Calculated properties

Pb$_{2}$TiGeO$_{6}$ [P4mm]
functional: r²SCAN
m$_{h}$* (ab plane): 0.49 m_e
m*$_{h}$,∥c: 1.6 m_e

Mg$_{2}$CdPuO$_{6}$ [R3]
functional: r²SCAN
m$_{h}$* (ab plane): 3.8 m_e
m*$_{h}$,∥c: 12 m_e

ZnP$_{2}$S$_{6}$ [C2/c]
functional: r²SCAN
hole effective mass perpendicular to the bc plane: 0.65 m_e
b-axis hole effective mass: 1.2 m_e
m*$_{h}$,∥c: 7.1 m_e

Cs3Tl3CdCl8 [R-3m]
functional: r2SCAN+rVV10
m$_{h}$* (ab plane): 2.7 m_e
m*$_{h}$,∥c: 1.6 m_e

Ca$_{2}$H$_{3}$Cl [P$\bar{3}$m1]
functional: r²SCAN
m$_{h}$* (ab plane): 0.20 m_e
m*$_{h}$,∥c: 1.9 m_e

La6FeCl11 [C2/m]
functional: r2SCAN+rVV10
m*$_{h}$,∥c: 7.1 m_e

Cs$_{2}$La$_{2}$CeS$_{6}$ [C2/m]
functional: r2SCAN+rVV10
m* of holes at 16° from the a-axis: 1.5 m_e
b-axis hole effective mass: 1.7 m_e
hole effective mass at 16° from the c* axis: 6.2 m_e

KSm(SO$_{4}$)$_{2}$ [P$\bar{1}$]
functional: r²SCAN
effective mass of holes at 3° to the b-axis: 3.9 m_e
hole mass 13° off [101]: 18 m_e

CsCrSnSe$_{4}$ [Pm]
functional: r2SCAN+rVV10
b-axis hole effective mass: 0.63 m_e
hole effective mass along the a axis: 0.77 m_e

C$_{12}$H$_{20}$ [P$\bar{1}$]
functional: r2SCAN+rVV10
m* of holes at 6° from the a-axis: 2.6 m_e
hole effective mass at 4° from the c* axis: 5.2 m_e
hole effective mass at 18° from the normal to the ac plane: 29 m_e

K$_{4}$LaNp$_{3}$S$_{8}$ [R$\bar{3}$m]
functional: r2SCAN+rVV10
m$_{h}$* (ab plane): 1.1 m_e
m*$_{h}$,∥c: 20 m_e

NaInGe$_{2}$Cl$_{8}$ [P$\bar{1}$]
functional: r2SCAN+rVV10
hole mass 21° off [01$\bar{1}$]: 1.1 m_e
hole effective mass at 18° from the normal to the bc plane: 2.8 m_e
hole mass 13° off [011]: 6.4 m_e

La$_{3}$MoN$_{5}$ [I4/mcm]
functional: r²SCAN
m$_{h}$* (ab plane): 0.68 m_e
m*$_{h}$,∥c: 4.8 m_e

Cs3LiP2O7 [C2221]
functional: r²SCAN
hole effective mass along the a axis: 11 m_e
m*$_{h}$,∥c: 11 m_e
b-axis hole effective mass: 16 m_e

KH2SCl [Pmma]
functional: r2SCAN+rVV10
hole effective mass along the a axis: 0.98 m_e
m*$_{h}$,∥c: 6.9 m_e
b-axis hole effective mass: 32 m_e

LiAlS3O6Cl4 [Pnma]
functional: r2SCAN+rVV10
hole effective mass along the a axis: 7.2 m_e
b-axis hole effective mass: 18 m_e
m*$_{h}$,∥c: 33 m_e

UGeMoO$_{6}$ [P4$_{2}$nm]
functional: r2SCAN+U
m$_{h}$* (ab plane): 15 m_e
m*$_{h}$,∥c: 4.0 m_e

C$_{12}$H$_{14}$O$_{2}$S [P2$_{1}$]
functional: r2SCAN+rVV10
m* of holes at 2° from the a-axis: 4.5 m_e
b-axis hole effective mass: 11 m_e

CaSn$_{3}$Te$_{4}$ [Cmmm]
functional: r2SCAN+rVV10
m*$_{h}$,∥c: 0.035 m_e
b-axis hole effective mass: 0.053 m_e
hole effective mass along the a axis: 0.067 m_e

MgMnV$_{2}$O$_{6}$ [C2/c]
functional: r2SCAN+U
hole effective mass at 9° from the normal to the bc plane: 2.3 m_e
m* of holes at 9° from the c-axis: 2.6 m_e
b-axis hole effective mass: 3.2 m_e

LiPbCrO$_{4}$ [Imma]
functional: r2SCAN+U
hole effective mass along the a axis: 1.7 m_e
b-axis hole effective mass: 6.5 m_e

K3AcNb2O8 [P-3m1]
functional: r²SCAN
m$_{h}$* (ab plane): 12 m_e
m*$_{h}$,∥c: 4.3 m_e

Sr$_{4}$Bi$_{2}$O$_{9}$ [P2$_{1}$/c]
functional: r²SCAN
b-axis hole effective mass: 15 m_e
hole effective mass at 12° from the c* axis: 41 m_e

SrGa$_{2}$Te$_{4}$ [I4/m]
functional: r2SCAN+rVV10
m$_{h}$* (ab plane): 1.2 m_e
m*$_{h}$,∥c: 0.18 m_e

C$_{16}$H$_{12}$O$_{2}$ [P2$_{1}$]
functional: r2SCAN+rVV10
hole mass 5° off [10$\bar{1}$]: 14 m_e
hole mass 24° off [101]: 33 m_e
b-axis hole effective mass: 36 m_e

TlAcFe$_{2}$O$_{6}$ [Imm2]
functional: r2SCAN+U
hole effective mass along the a axis: 0.64 m_e
m*$_{h}$,∥c: 0.99 m_e
b-axis hole effective mass: 14 m_e

Ba$_{2}$ZrSe$_{4}$ [I4/mmm]
functional: r2SCAN+rVV10
m$_{h}$* (ab plane): 1.4 m_e
m*$_{h}$,∥c: 0.45 m_e

Na$_{2}$NiPuO$_{6}$ [P2$_{1}$/c]
functional: r2SCAN+U
hole effective mass perpendicular to the bc plane: 1.6 m_e
b-axis hole effective mass: 1.9 m_e
m*$_{h}$,∥c: 2.4 m_e

La$_{4}$Al$_{2}$O$_{9}$ [P2$_{1}$/c]
functional: r²SCAN
hole mass 17° off [10$\bar{1}$]: 8.2 m_e
hole mass 4° off [101]: 9.6 m_e
b-axis hole effective mass: 9.7 m_e

Mn$_{3}$FeCr$_{2}$(PO$_{4}$)$_{6}$ [P1]
functional: r2SCAN+U
hole mass 4° off [11$\bar{1}$]: 3.9 m_e
hole mass 6° off [1$\bar{1}$1]: 10 m_e
hole mass 6° off [1$\bar{1}$$\bar{1}$]: 36 m_e

KHS$_{2}$O$_{7}$ (potassium hydrogen disulfate) [P2$_{1}$/c]
functional: r²SCAN
hole mass 11° off [101]: 27 m_e

Tl$_{4}$HgCl$_{4}$ [I4/m]
functional: r2SCAN+rVV10
m$_{h}$* (ab plane): 0.52 m_e
m*$_{h}$,∥c: 0.47 m_e